vdW-DF-C09 gives Pd7In (I4/mmm, tetragonal) (at 5 GPa) a calculated band gap of 0.00 eV.